Simulation summary

DFT-HSE06 run on GePb4C in Cm finished: ΔHf = 0.62 eV atom⁻¹
SevenNet-l3i5+D3(BJ) (machine-learned potential) run on CdSbO₂F in P2₁/m, monoclinic, (100)-plane biaxial strain: +0.5% finished: cell volume per atom = 15.7 A^3/atom
DFT (LDA) run on Fe4TiSi3 in P4/mmm finished: mean density of states in a window of roughly ±0.2 eV centred on EF = 0.248 states/eV per atom
DFT-HSE06 run on Tl₂Ga₃P₃S₃ in Pm, monoclinic finished: lowest optical phonon frequency at Γ (imaginary shown as negative) = 30.68 cm-1
TPSSh run on ZrTiSnS₆ in P3m1, trigonal, under uniaxial strain of -2% in the [11-20] direction finished: calculated bandgap = 1.04 eV
DFT-r2SCAN run on La₄Mg₃Ga in R-3m, rhombohedral, under an applied pressure of 3 GPa finished: mean density of states in a window of roughly ±0.2 eV centred on EF = 0.942 states/eV per atom
DFT-PBEsol run on Sr2CdO3 in Imm2 finished: lowest optical phonon frequency at Γ (imaginary shown as negative) = 34.93 cm-1, mean clamped-ion dielectric constant = 4.807, mean long-wavelength refractive index = 2.192
DFT-r2SCAN run on Ba2Rh2Zn in R-3m finished: cell volume per atom = 33.2 A^3/atom
DFT-PBEsol run on ordered Mg₀.₅Cd₀.₅Se₀.₇₅S₀.₂₅ in Pmm2, orthorhombic finished: aggregate compressional wave velocity VP = 4.742 km/s, isotropic aggregate VS = 2.665 km/s, elastic Debye temperature θD = 321.6 K
r²SCAN+D4 run on KCuCl₂ in I-42d, tetragonal, (001) plane strained biaxially by +1.5%, remaining dimensions unchanged finished: calculated smallest direct gap = 1.748 eV
optB86b-vdW run on HfPdZn₂ in F-43m, cubic finished: mean density of states in a window of roughly ±0.2 eV centred on EF = 0.418 states/eV per atom, average electron speed at the Fermi level = 4.822 10⁵ m/s
DFT-HSE06 run on Pd₂In₃ in P-3m1, trigonal, under uniaxial strain of +1.2% in the [0001] direction finished: mean density of states in a window of roughly ±0.2 eV centred on EF = 0.239 states/eV per atom, uniaxial stress (tension positive) = 1.737 GPa
DFT-PBEsol run on SnSSe in I4₁md, tetragonal (remark: without LO-TO splitting) finished: highest optical phonon frequency at Γ = 298 cm-1
DFT-HSE06 run on Pt₅Tl in Cmmm, orthorhombic finished: ΔHf = -0.10 eV atom⁻¹
DFT-PBEsol run on RhAuNi2Ge2 in P4mm finished: cell volume per atom = 13.5 A^3/atom
PBEsol+DMFT run on ordered HfZr₀.₅Ti₀.₅Si in Fmm2, orthorhombic finished: calculated bandgap = 0.00 eV